DFT-r2SCAN run on Ca3C3Cl2 (space group Cmcm) finished: density = 2.55 g/cm³, energy above competing phases = -48 meV/atom, cohesive energy = 5.21 eV/atom
HSE06+D3 run on HfHg3Cl6 (space group C2/m, No. 12) finished: formation energy = -1.3 eV per atom